Computed values

Q: What does DFT-HSE06 give for LaNi4Si [Cmmm]?
A: The volume is 14.1 Å³/atom.

Task: estimate the DFT-HSE06 result for Ti2CuGe [P4/mmm] (on the lattice of Ti2CuSn).
Answer: lowest optical phonon at the zone centre (negative if imaginary) 110.3 cm⁻¹

Task: estimate the r2SCAN+rVV10+SOC result for hexagonal Ag₄Pt₂GaSi [#187].
Answer: density of states within about 0.2 eV of the Fermi level 0.412 states/eV per atom

Task: estimate the DFT-r2SCAN result for tetragonal NaCdPSe₄ [#82] (remark: doubtful).
Answer: mean electron mass 1.96 m_e

Q: What does DFT (LDA) give for hexagonal Ta₃AsP₂ [#187]?
A: The volume is 15.7 Å³/atom.

Task: estimate the DFT-PBEsol result for triclinic LiAgSc₂Se₃Te [#1].
Answer: shear modulus (Hill average) 6.84 GPa, Young's modulus (Hill average) 19.36 GPa, Poisson's ratio (Hill average) 0.416, longitudinal speed of sound in a polycrystal 3.328 km/s and transverse speed of sound in a polycrystal 1.262 km/s

Q: What does DFT-HSE06 give for trigonal BaSr₂TiSn₂O₉ [#156]?
A: The calculated smallest direct gap is 4.960 eV.

Task: estimate the DFT-HSE06 result for K2GeBr4 [C2/m].
Answer: calculated band gap 3.13 eV